First-principles data

ZrTaSi2 [Pmm2, #25] by PBE => mean atomic volume 17.0 Å³ per atom